formula & system & theory & remark & result \\
\hline
N-for-O substitution in amorphous In-Ga oxide with 1 In to every 5 Ga & mean over sites & DD-PBE0 & a learned potential made the glass; not checked against measurements, and a related check on crystals missed; the sites that gave a value needn't be typical & reaction energy for filling the oxygen vacancy with ½N$_2$ (charge state +2 → -1, Fermi level at the CBM, negative if favorable) -2.88 eV \\
Cl-for-O substitution in amorphous In-Ga oxide with 1 In to every 2 Ga & at an O site originally bonded to Ga at 1.94 Å, Ga at 1.97 Å, In at 2.19 Å & HSE06 hybrid DFT & a learned potential made the glass; not checked against measurements; one site in one model & reaction energy for filling the oxygen vacancy with ½Cl$_2$ (charge state +2 → +1, Fermi level at the CBM, negative if favorable) -1.23 eV \\
substitutional Cl at the O site in low-density amorphous InGaZnO$_4$ (ρ = 4.75 g/cm³) & at an O site originally bonded to Zn at 1.95 Å, Zn at 2.00 Å, Zn at 2.05 Å, In at 2.06 Å & HSE06 (relaxed in HSE06) & a learned potential made the glass; not checked against measurements; one site in one model; includes a lasting rearrangement of the glass & reaction energy for filling the oxygen vacancy with ½Cl$_2$ (charge state 0 → +1, Fermi level at the CBM, negative if favorable) -1.98 eV; reaction energy for filling the oxygen vacancy with ½Cl$_2$ (charge state +2 → +1, Fermi level at the CBM, negative if favorable) -2.40 eV \\